DFT results

* cubic perovskite BaNbO$_3$ in Pm$\bar{3}$m, 10 GPa: PET-OMAD-S (machine-learned potential) (remark: without LO-TO splitting) highest-frequency Γ mode without LO–TO splitting 601 cm⁻¹
* Ga$_4$PAs$_2$Sb in Pmm2, constrained to the Al$_4$PAs$_2$Sb lattice: r2SCAN theoretical direct band gap 0.562 eV
* CdHg$_3$S$_3$Te in Pmn2$_1$: PET-OMat-S+D3(BJ) (machine-learned potential) (remark: without LO-TO splitting) highest-frequency Γ mode without LO–TO splitting 274 cm⁻¹
* Zr$_2$ZnAl$_3$ in R$\bar{3}$m: PBEsol (remark: without LO-TO splitting) highest-frequency Γ mode without LO–TO splitting 471 cm⁻¹
* GeTiN2O in I4mm: AM05 electron effective mass m* 0.25 m_e
* Sr$_3$GaO in Pm$\bar{3}$m: r2SCAN ρ$_{calc}$ 4.309 g/cc, mean nearest-neighbour distance 2.773 angstrom, lattice parameter a 5.121 angstrom, mean bond length between the Sr site and its 2 nearest neighbours 2.561 angstrom
* Nb$_3$AsP$_2$ in Fdd2: r2SCAN heat of formation -0.99 eV atom⁻¹
* Fr$_4$AgAu$_3$S$_4$ in C2/m: PBEsol heat of formation -0.70 eV atom⁻¹
* CdSb$_2$ in I4$_1$22: HSE06 heat of formation -0.07 eV atom⁻¹
* Al2GaInP4 in I-4: B1WC theoretical E$_g$ 2.36 eV
* Na$_2$YSbTe$_4$ in P2/m: rSCAN theoretical direct band gap 1.448 eV
* Mo2Al3 in C2/m: MS-PBEl mean atomic volume 15.2 Å³/atom